Calculated properties

transition-state theory on HSE06-D3(BJ)//r2SCAN+rVV10 predicts that the reaction O-H* + GeCl4 → O-GeCl3* + HCl on amorphous HfO2 with 6.7 OH per nm² (1.19 nm² cell, gas at 10 Pa) (remark: not checked against measurements; one patch of a glass that a learned potential made) has an Arrhenius activation energy of the gaseous product's desorption step, 250 °C of 0.30 eV and a log10 k_des (k_des in s⁻¹) for the gaseous product at 250 °C of 11.6.
transition-state theory on r2SCAN+rVV10 gives the reaction [C11H19O2]* + Ru(tmm)(CO)3 → [C11H19O2]Ru(tmm)(CO)2* + CO (Ru(tmm)(CO)3 = tricarbonyl(trimethylenemethane)ruthenium) at a full inhibitor layer of 2,2,6,6-tetramethyl-3,5-heptanedione (enol) (bound by Hthd → C11H19O2* + ½ H2; 1.7 per nm²), less one molecule per cell, on clean (100)-oriented TiN surface (cell footprint 1.78 nm², gas pressure set to 10 Pa) (remark: not checked against measurements; a lower path may exist; a structure isn't fully relaxed; from a constrained structure, not a true saddle; its electronic state is in doubt; the final products' energy is unknown; with estimated vibrations) a log10(r_net / s⁻¹) per site at 150 °C, competing reactions neglected of -34.3, a log10(r_net / s⁻¹) per site at 250 °C, competing reactions neglected of -26.3 and a log10(r_net / s⁻¹) per site at 350 °C, competing reactions neglected of -22.4.